Computed values

* Rb3Ag4Br9 (space group R-3m, No. 166): r2SCAN+rVV10 volume 30.5 Å^3/atom